[scalar-relativistic ωB97M-V] isolated neutral C–P diatomic system, lowest electronic state found, classical scattering by the repulsive part of the potential, by centre-of-mass energy (remark: not checked against measurements): transport cross-section σtr at E = 100 eV = 1.92 Å², transport cross-section σtr at E = 300 eV = 0.952 Å², transport cross-section σtr at E = 1000 eV = 0.391 Å², transport cross-section σtr at E = 3000 eV = 0.145 Å²
[scalar-relativistic MP2] isolated neutral Fe–Kr diatomic system, lowest electronic state found, classical scattering by the repulsive part of the potential, by centre-of-mass energy (remark: not checked against measurements; less sure, as one determinant describes the pair poorly; far from CCSD(T), as second order isn't enough): transport cross-section σtr at E = 100 eV = 3.79 Å², transport cross-section σtr at E = 300 eV = 2.36 Å², transport cross-section σtr at E = 1000 eV = 1.29 Å², transport cross-section σtr at E = 3000 eV = 0.650 Å²
[scalar-relativistic ωB97M-V] isolated neutral Ne–V diatomic system, lowest electronic state found, classical scattering by the repulsive part of the potential, by centre-of-mass energy (remark: not checked against measurements): transport cross-section σtr at E = 100 eV = 2.56 Å², transport cross-section σtr at E = 300 eV = 1.36 Å², transport cross-section σtr at E = 1000 eV = 0.655 Å², transport cross-section σtr at E = 3000 eV = 0.284 Å²
[scalar-relativistic r2SCAN] isolated neutral Na–Lu diatomic system, lowest electronic state found, classical scattering by the repulsive part of the potential, by centre-of-mass energy (remark: not checked against measurements): transport cross-section σtr at E = 100 eV = 3.56 Å², transport cross-section σtr at E = 300 eV = 2.05 Å², transport cross-section σtr at E = 1000 eV = 1.06 Å², transport cross-section σtr at E = 3000 eV = 0.530 Å²